Computed values

Compound; Space group; Case; Theory; Remark; Result
intermetallic ScCuIn; No. 194; (11-20) surface plane, 9.0 Å film; PBEsol; -; mean density of states in a window of roughly ±0.2 eV centred on E_F 0.858 states/eV per atom
intermetallic Ag3Cu2Al5; No. 8; substitutional Ga impurity at the Al site (next to 1 Ag, 6 Al and 5 Cu), 1 in 15; PBEsol; -; mean density of states in a window of roughly ±0.4 eV centred on E_F 0.264 states/eV per atom
intermetallic MgMo4Ir5; No. 123; (110) surface plane, 7.8 Å film; LDA; doubtful: it includes the strain energy of another functional's geometry; surface energy γ 3.55 J/m^2
KAuBr3; C2/m; -; HSE06; doubtful; hole eff. mass (directional harmonic avg.) 0.574 mₑ
intermetallic VMo2; No. 11; -; LDA; -; mean density of states in a window of roughly ±0.2 eV centred on E_F 0.624 states/eV per atom
Ga2Al4N5As; No. 8; -; r2SCAN+rVV10+SOC; -; mean density of states in a window of roughly ±0.4 eV centred on E_F 0.032 states/eV per atom
intermetallic TaTi2Nb12; No. 87; -; SevenNet-0 (machine-learned potential); -; Θ_D (elastic) 126.0 K
HfTiNbSi6 (hafnium titanium niobium silicide); No. 8; neutral Si vacancy (next to 4 Hf, 4 Si and 1 Ti), 36-atom cell, from the pure elements; r2SCAN-L; doubtful: it includes the strain energy of another functional's geometry; E_f 1.31 eV